First-principles data

Crystal; System; Theory; Remark; Initial-state oxygen 1s core-electron binding energy minus its mean value in the film without defects [eV]; Initial-state ΔBE(O 1s) vs. the same atom without the defect [eV]
amorphous InGaZnO4 (cooled at 270 K/ps); "O atom (bonded to 2 In, 1 Ga and 1 Zn; to 2 In and 1 Ga without the defect; 3.28 Å from the defect) at an O vacancy holding two H (charge +2; as one H on metal and a hydroxyl; the missing O was bonded to 3 Zn; nearest metals Zn at 1.8 Å, Zn at 2.2 Å, Zn at 2.5 Å, Zn at 3.2 Å and In at 3.7 Å)"; r2SCAN; "not checked against measurements; a learned potential made the glass; without the cell's charged background, about 0.2 eV higher per unit of positive charge; with the core hole its sign may differ"; -0.22; -0.09